* rhombohedral Al3FeZr2 [R-3m], noncoplanar tetrahedral spin state: PBEsol computed energy band gap 0.0 eV
* NiS2O7 [P-1]: HSE06 computed energy band gap 5.6 eV
* tetragonal NiLa2O4 [I4/mmm], strained +1.8% in shear between [100] and [001]: BEEF-vdW (remark: not the ground state) computed energy band gap 0.0 eV; vs experiment: unstrained NiLa2O4 (K2NiF4 type, I4/mmm): band gap = 4.0 eV
* tetragonal LiO2Br [P42/ncm], +2.4% biaxial strain parallel to (001), zero out-of-plane strain: DD-RSH-CAM computed energy band gap 5.3 eV
* rhombohedral Hf4C3O [R-3m], at the lattice parameters of Ti4C3O: BEEF-vdW computed energy band gap 0.0 eV
* wurtzite indium(III) antimonide, strained +3.38% in shear between [11-20] and [0001]: HSE06 computed energy band gap 0.3 eV; vs experiment: unstrained InSb (cubic, F-43m): band gap = 0.18 eV (300 K)
* Ti2MnPt2CoAl2 [P-4m2]: HISS computed energy band gap 0.0 eV
* tetragonal Au5Ba2Sb2As [P-4m2]: rSCAN computed energy band gap 0.0 eV
* Zn7S3Se4 [Imm2], +0.5% biaxial strain in the (001) plane: HSE06 computed energy band gap 2.6 eV
* tetragonal TaTl2KSe4 [I-42m]: HSE06 computed energy band gap 2.7 eV
* FeTeSe [P2/m]: PBEsol computed energy band gap 0.0 eV
* monoclinic AlAg3S4 [Pc]: HSE12s computed energy band gap 0.0 eV